Calculated properties

M-phase (P21/c) Hf₀.₅Zr₀.₅O₂ (111) film with 6 layers of metal ions and vacuum on both sides, Hf and Zr in alternate planes, bare, doped with 1 Si for Hf per 49 Å² cell, dopants in the outermost cation layer by one-shot HSE06 on r²SCAN+rVV10 orbitals and geometries (remark: the same calculation in r2SCAN+rVV10 missed its lab check; includes a lasting rearrangement of the host) → segregation energy from the film's middle (negative if favorable) -1.832 eV per Si
free-standing (111) slab of polar orthorhombic (Pca21) HfO₂ with 6 cation layers, polar axis c, 1×2 cell, with 2 × (OH⁻ added on the positive face and H⁺ added on the negative face), doped with 1 Si for Hf per 90 Å² cell, dopants in the outermost cation layer at the polarization's negative face by r²SCAN on r²SCAN+rVV10 geometries (remark: the same calculation in r2SCAN+rVV10 missed its lab check) → segregation energy from the film's middle (negative if favorable) -1.487 eV per Si